When a neutral In vacancy (VIn) (site 1 of 5) in As5GaIn5Sb (space group #156) (48 atoms per supercell) is calculated with PBEsol, the average outward relaxation of the first-neighbor shell around the defect is -0.343 Å and the maximum displacement of a host atom from its unrelaxed position is 0.532 Å.
We ran PBE on substitutional Co (CoRu) in ruthenium (1/36 substitution) and found that its near-Fermi-level density of states (DOS, window half-width ≈ 0.4 eV) is 0.847 states/eV per atom, its net spin magnetisation per cell is 0.019 μB and its largest atomic spin magnetic moment is 0.017 μB.
When a neutral Ti antisite on the La site (TiLa) (9-fold site) in La4O12Ti3 (space group #148) (38-atom supercell, referenced to the pure elements) is calculated with PBE, the defect formation energy is 3.3 eV.
We ran PBE on chalcopyrite copper gallium diselenide (space group #122) and found that its lattice constant a is 5.678 Å and its c is 11.27 Å. As measured, it has a = 5.614 Å.
We ran LDA on a nanosheet of BiSbSnTe4 (space group #160) (1 monolayer) and found that its electron affinity χ is 4.5 eV.
We ran SevenNet-l3i5 (machine-learned potential) on the (010) double perovskite La2LiO6Ta surface (11.5 Å thick layer) and found that its γ_surf is 0.9 J m-2.
When HfMoReSe8W (space group #25) is calculated with PBE (remark: doubtful), the largest atomic spin magnetic moment is 0.146 μB.
When O12Si3TiZr2 (space group #3) is calculated with PBE, the volume per atom is 16 Å³ per atom.
When HfO8Si2Sn (space group #119) is calculated with PBEsol, the direction-averaged optical dielectric constant is 3.975, the long-wavelength index of refraction (isotropic average) is 1.994 and the ne − no is 0.035.
When a sheet of AlVSe2Te2 (space group Pm) (1 layer) is calculated with vdW-DF-C09, the net spin moment is 0.1 Bohr magnetons per atom.
We ran rev-vdW-DF2 on a nanosheet of AsFPt (space group #156) (5 ML) (remark: doubtful) and found that its cleavage energy is 1.0 J m-2.
When a neutral Ga vacancy (VGa) in AlGaP2 (space group #156) (36 atoms per supercell) is calculated with PBEsol (remark: doubtful), the net spin magnetisation per cell is 0.249 μB and the largest atomic spin magnetic moment is 0.042 μB.